First-principles data

Q: What does TPSS give for LiSbO2 (space group No. 51) ((001) plane strained biaxially by +3%, remaining dimensions unchanged)?
A: The calculated direct gap Eg,dir is 2.075 eV.

Task: estimate the DFT-PBEsol result for NaHZnSiO4 (space group P212121) (+2.25% biaxial strain in the (100) plane, other dimensions held).
Answer: calculated direct gap Eg,dir 3.412 eV

Task: estimate the HSE06@PBE result for AlInP2 (space group No. 115) (keeping the GaAlP2 lattice).
Answer: calculated direct gap Eg,dir 2.440 eV
When Al0.5In0.5P (alloy, F-43m) is measured, the smallest direct gap is 2.61 eV (film, 6e+17 carriers per cm³, p-type cladding layer in laser structure, photoreflectance).

Q: What does LAK give for Pd2Y2SiTe (space group No. 160)?
A: The calculated direct gap Eg,dir is 0.826 eV.

Q: What does GW (G0W0 from PBE) give for perovskite-type rubidium niobate (space group No. 38)?
A: The calculated direct gap Eg,dir is 4.344 eV.

Task: estimate the HSE06@PBE result for α-aluminum sulfide (space group No. 169) ((0001) plane strained biaxially by +2%, remaining dimensions unchanged).
Answer: calculated direct gap Eg,dir 4.283 eV
When unstrained Al2S3 (α, P61) is measured, the band gap is 4.1 eV (300 K).

Task: estimate the HSE06@PBE result for Hf2GeSiO8 (space group No. 82).
Answer: calculated direct gap Eg,dir 6.612 eV

Task: estimate the GW (G0W0 from PBE) result for HfNiSi (space group F-43m) (+3% biaxial strain in the (001) plane, other dimensions held).
Answer: calculated direct gap Eg,dir 1.814 eV

Q: What does B3LYP give for Al4As3P (space group No. 215)?
A: The calculated direct gap Eg,dir is 2.799 eV.

Q: What does DFT (LDA) give for NbTaLi2O6 (space group No. 148) (-1.2% [0001] uniaxial strain)?
A: The calculated direct gap Eg,dir is 2.880 eV.

Task: estimate the DFT-PBE result for PbGeSi2O8 (space group Pm).
Answer: calculated direct gap Eg,dir 0.735 eV

Task: estimate the DFT-HSE06 result for Ag2CO3 (space group C2/m) (on the lattice of Na2CO3).
Answer: calculated direct gap Eg,dir 2.499 eV

Task: estimate the HSE06@PBE result for MgSnSiGeN4 (space group No. 8) ((001) plane strained biaxially by +2%, remaining dimensions unchanged).
Answer: calculated direct gap Eg,dir 2.720 eV

Q: What does PBE+D3(BJ) give for Ga4SeS3 (space group No. 156) ((0001) plane strained biaxially by +1.5%, remaining dimensions unchanged)?
A: The calculated direct gap Eg,dir is 1.047 eV.

Q: What does PBE0 give for CuPt-ordered Ga2PAs?
A: The calculated direct gap Eg,dir is 2.607 eV.
When GaP0.5As0.5 (alloy, F-43m) is measured, the smallest direct gap is 2.04 eV (polycrystal, 1e+17 carriers per cm³, 300 K, electroreflectance).

Q: What does rSCAN give for 3C-SiC (space group F-43m) (+2% biaxial strain in the (111) plane)?
A: The calculated direct gap Eg,dir is 4.891 eV.
In experiments on unstrained SiC (3C, F-43m), the smallest direct gap is 6.0 eV (298 K).

Q: What does DFT-PBE give for a 2D sheet of SnHf2S3Se3 (+3% equibiaxial in-plane strain)?
A: The calculated direct gap Eg,dir is 0.780 eV.

Q: What does DFT-PBEsol give for silver aluminate (space group No. 194) (under biaxial strain of +3% in the (0001) plane)?
A: The calculated direct gap Eg,dir is 2.697 eV.

Q: What does DFT-HSE06 give for half-Heusler titanium cobalt antimonide (pressure: 6 GPa)?
A: The calculated direct gap Eg,dir is 2.528 eV.

Task: estimate the GW (G0W0 from PBE) result for Cd2TeS (space group No. 115).
Answer: calculated direct gap Eg,dir 0.976 eV

Q: What does PBE0@PBE give for LiAgF2 (space group R-3m)?
A: The calculated direct gap Eg,dir is 5.669 eV.

Task: estimate the DFT-PBE result for SnSiO4 (space group Cmmm).
Answer: calculated direct gap Eg,dir 1.886 eV

Q: What does DFT-HSE06 give for Pb4SnS2Te3 (space group C2/m) (+1% biaxial strain in the (001) plane, other dimensions held)?
A: The calculated direct gap Eg,dir is 0.492 eV.

Task: estimate the HSEsol result for ZnIn6GeN8 (space group P3m1).
Answer: calculated direct gap Eg,dir 0.560 eV